Calculated properties

[r2SCAN] V₁₀Ge₇ (space group P3̄1m), neutral vanadium on the germanium site (6-fold site), simulation box of 34 atoms: density of states within about 0.4 eV of the Fermi level = 0.739 states/eV per atom
[PBEsol] Ag₈Al₃ (space group C2/m), neutral aluminum on the silver site (Al_Ag) (site 3 of 4), simulation box of 33 atoms: density of states within about 0.4 eV of the Fermi level = 0.260 states/eV per atom
[SCAN+rVV10] Ru₇Ni₃ (space group P6̄m2), cobalt dopant on a ruthenium site (Co_Ru) (site 2 of 4), Co doping level: 14.3%: density of states within about 0.4 eV of the Fermi level = 1.079 states/eV per atom, spin polarisation near the Fermi level = -22.87 %, net spin moment of the cell = 3.314 μB, largest spin moment on one atom = 1.718 μB
[HSE06] Co2Pd3Ni (space group Cm): density of states within about 0.4 eV of the Fermi level = 0.350 states/eV per atom, spin polarisation near the Fermi level = -31.73 %